Si at the coincidence interface of Ir(111) with Si-terminated 3C-SiC(111), one impurity atom per 0.77 nm², near-coincidence match of 4:3 surface cells, in-plane rotation 30°, misfit accommodated by straining SiC 1.9% and 1.9% by RPBE (remark: not checked against measurements; an idealized interface, with no sites tried inside the SiC) → min E_seg vs. substitutional solute in bulk Ir (E_seg < 0: segregation favored) -0.62 eV
amorphous phase of In-Ga-Zn-O with 3:1:1 cation stoichiometry, In atom (bonded to 5 O and 1 H; to 6 O without the defect; 1.84 Å from the defect) at an O vacancy holding two H (charge 0; as two H on metals; the missing O was bonded to 3 In; nearest metals In at 2.0 Å, In at 2.2 Å, In at 2.5 Å, Zn at 2.6 Å and In at 3.6 Å) by r2SCAN meta-GGA (remark: such values missed their lab check, which had only other elements; a learned potential made the glass) → C_Q (e²qQ/h) of ¹¹⁵In 126 MHz, quadrupolar asymmetry parameter ηQ 0.69
CH3CH2CH2CH2 adsorbed on Si-terminated hexagonal MoSi2(10-11) by rev-vdW-DF2 (remark: this method missed its lab check) → ΔE_form (ref. CH4(g) and H2(g)) 1.70 eV
SiO2(101) surface (α-cristobalite) bearing 4.9 OH/nm² as single silanols, reaction O-SiH3* + H2O + H2O → O-SiH2(OH)* + H2 + H2O (co-reactant's ligand exchange; following O-H* + SiH3(NiPr2) → O-SiH3* + HNiPr2; the grafted Si is bonded to one O of the surface), 1.63 nm² simulation cell by r²SCAN+rVV10 → d(H–O) at the TS (bond formed) 1.04 Å, transition-state interatomic distance of the H–H bond made in the reaction 1.32 Å, d(Si–O) at the TS (bond formed) 1.73 Å, TS bond length of the shorter of the two O–H bonds that are cleaved 1.04 Å, R(O-H) in the transition-state geometry, longer of the two bonds broken 1.48 Å, TS bond length of the Si–H bond that is cleaved 1.63 Å
the gas-phase reaction Mo(CO)5 + Si(OH)(OSiH3)3 → MoH(OSi(OSiH3)3)(CO)5, second reactant: a molecular model of a lone silanol; surface modeled: silica by ωB97M-V//ωB97X-D3(BJ) (remark: not checked against measurements; the product's new H bridges the metal and a ligand's carbon) → ΔH_rxn at 298 K -1.7 kJ mol⁻¹, reaction Gibbs energy ΔrG at 100 °C and 1 bar 71.6 kJ mol⁻¹, reaction Gibbs energy ΔrG at 200 °C and 1 bar 92.3 kJ mol⁻¹, reaction Gibbs energy ΔrG at 300 °C and 1 bar 112.9 kJ mol⁻¹, reaction Gibbs energy ΔrG at 400 °C and 1 bar 133.4 kJ mol⁻¹
TiSi2 in #70, atomic site-swapping disorder, degree of long-range order η = 0.74, 1 for perfect order, 0 for a random alloy by r²SCAN on PBEsol geometries → approximate relative contribution of titanium to the PDOS at EF 81 %, approximate relative contribution of silicon to the PDOS at EF 19 %
zinc blende AlN with Mg on 12.5% of the cation sites and Zr on 12.5% of the cation sites, stress-free, one quasi-random Al36Mg6Zr6N48 cell by r²SCAN+rVV10 → volume per cation 22.52 Å³
InGaZnO4 in #10, V_Zn–Sn_In, Ga and Zn ordered in rows, charge 0, spin 1/2, on the In site with 6 O at a mean 2.19 Å, about C1 symmetry, nucleus: In with 6 O at 2.13 to 2.24 Å, 3.3 Å from the atom with the most spin by DD-PBE0 on HSE06 geometries (remark: this charge is never the stable one; the isotropic part lacks core polarization) → isotropic hyperfine coupling constant a_iso for ¹¹⁵In -7.24 MHz, ¹¹⁵In dipolar hyperfine coupling T (A∥ = A_iso + 2T) 0.12 MHz
bare TiN(100) surface, C atom (bonded to 3 H and C) of intact adsorbed acetic acid, 0.86 nm⁻² coverage by RPBE ΔSCF on r²SCAN+rVV10 geometries (remark: its lab check passed, but had no case like this; the hole is probably overscreened in this small cell; a charge-transfer final state, so the main line may lie higher) → BE(C 1s) relative to the Fermi edge with single-line experimental calibration 286.70 eV
c-BAs, Sn_B center, charge state +1, free-carrier scattering neglected by HSE06 (partly with r²SCAN force constants) + T-matrix and Boltzmann transport (remark: the same calculation in r2SCAN missed its lab check on dopants that give free carriers; from a small supercell, whose images affect the defect strongly) → lattice heat conductivity for 1 × 10¹⁷ defects per cubic centimetre at 300 K 1580 W/(m·K), lattice thermal conductivity (LTC) with 1 × 10^18 defects/cm^3 at T = 300 K 1310 W/(m·K), lattice thermal conductivity (LTC) with 1 × 10^19 defects/cm^3 at T = 300 K 567 W/(m·K), κ_latt(300 K) at a defect concentration of 1×10²⁰ cm⁻³ 146 W/(m·K), κ_lat(300 K) at a defect concentration of 1×10²¹ cm⁻³ 44.2 W/(m·K)
the reaction Ta(CO)4* → Ta(CO)3* + CO* on Al-terminated Al3Ta(110) by harmonic transition-state theory on optB88-vdW//rev-vdW-DF2 (remark: the same calculation in rev-vdW-DF2 missed its lab check on barriers) → log10(kf/s⁻¹) at 200 °C 7.9, log10(kf/s⁻¹) at 300 °C 8.8, log10(kf/s⁻¹) at 400 °C 9.5, base-10 logarithm of the per-site reverse rate constant in s⁻¹ at 300 °C and unit coverages 9.7
bare NiSi (010) substrate (Pnma axes, b < a, c), surface Ni atom (bonded to 4 Si, and to Cl of the adsorbate; 0.2 Å above the adsorbate-free surface's top heavy atom) beside reacted GaCl3 (split into Cl2Ga (on Ni and Si) and Cl (on Si)), 0.89 nm⁻² coverage by r²SCAN+rVV10 (remark: the thin slab distorts; the surface is metastable, as it has a lower form; other products may be lower) → shortest Ni–Si bond 2.22 Å, length of the longest nickel–silicon bond 2.34 Å, surface–adsorbate Ni–Cl bond length 2.32 Å
amorphous Si3N4 film surface with NH2 and NH site densities of 4.3 and 4.3 nm⁻², respectively, reaction [C2H3O2]* + Ru(C6H6)(chd) → [C2H3O2]Ru(C6H6)* + chd (Ru(C6H6)(chd) = (benzene)(1,3-cyclohexadiene)ruthenium) at a full inhibitor layer of acetic acid (bound by AcOH + NH2* → C2H3O2* + NH3; 4.3 per nm²), less one molecule per cell,, 1.16 nm² periodic slab model by optB88-vdW//r²SCAN+rVV10 (remark: not checked against measurements; from a constrained structure, not a true saddle; its edge-sharing tetrahedra may be unusually reactive; one patch of a glass that a learned potential made; the slab has a lower form; the true top may be higher) → apparent activation energy relative to the separated reactants 1.74 eV, energy barrier with respect to the adsorbed state 2.78 eV
Ru in #194, complex of two aluminum atoms replacing two ruthenium atoms, separated by 3.77 Å, their lattice sites by 3.79 Å, 4 host atoms adjacent to both, 96-site supercell by r2SCAN meta-GGA → relaxation volume difference ΔΩ_rel (pair minus sum of isolated defects) 0.0 Å³, largest shift in position of any host atom 0.04 Å, q_Bader(Al) 2.00 e, minimum Al-Ru distance 2.66 Å, displacement of Al from the ideal lattice site 0.01 Å
gas-phase dissociation GaH2(NMe3)⁻ → GaH(NMe3) + H⁻ by ωB97M-V//ωB97X-D3(BJ) (remark: not checked against measurements) → energy change on dissociation at 0 K 1.74 eV
reaction IrCp(CO)2(g) + 23/2 O3(g) → Ir(s) + 5 CO2(g) + 2 CO(g) + H2(g) + 23/2 O2(g) + 3/2 H2O(g) by CCSD(T) with measured sublimation enthalpies → ΔH(298 K) of reaction -41.78 eV